{"compound": "individual Pt adatom on Cu(100) at +1.5% (tensile) in-plane biaxial strain", "method": "r2SCAN+rVV10", "d(ad–Cu), shortest, most stable site [Å]": 2.44, "elevation above the unadsorbed surface's outermost atom at the energetically lowest site [Å]": 1.59, "Bader charge in the ground-state adsorption site [e]": -0.57, "adatom spin moment magnitude (Hirshfeld) at the preferred adsorption site [Bohr magnetons]": 0.00}
{"compound": "single Co adatom on one layer of pseudomorphic Cu on Ru(0001)", "method": "r2SCAN+rVV10", "remark": "the added element's arrangement is assumed", "d(ad–Cu), shortest, most stable site [Å]": 2.35, "elevation above the unadsorbed surface's outermost atom at the energetically lowest site [Å]": 1.68, "Bader charge in the ground-state adsorption site [e]": 0.14, "adatom spin moment magnitude (Hirshfeld) at the preferred adsorption site [Bohr magnetons]": 2.16, "relative energy of the hcp site with respect to the fcc site [eV]": 0.013}